DFT results

Task: estimate the r2SCAN+rVV10 result for amorphous Si86B14 oxynitride with 79% N (remark: a learned potential made the glass).
Answer: longitudinal sound velocity 9.48 km/s and transverse sound speed cT 5.45 km/s

Q: What does r2SCAN+rVV10 give for glassy SiCaBON (29.1 at.% Si, 8.6 at.% Ca, 5.1 at.% B, 22.9 at.% O and 34.3 at.% N) (remark: a learned potential made the glass)?
A: The longitudinal sound velocity is 7.51 km/s and the transverse sound speed cT is 4.26 km/s.

Q: What does r2SCAN+rVV10 give for glassy boron aluminum silicon magnesium oxide (Al/(B+Al+Si+Mg) = 0.19, Si/(B+Al+Si+Mg) = 0.1, Mg/(B+Al+Si+Mg) = 0.06) (remark: a learned potential made the glass)?
A: The longitudinal sound velocity is 4.92 km/s and the transverse sound speed cT is 2.87 km/s.

Task: estimate the r2SCAN+rVV10 result for amorphous Si74Zr16B10 oxide (remark: a learned potential made the glass).
Answer: longitudinal sound velocity 4.98 km/s and transverse sound speed cT 2.96 km/s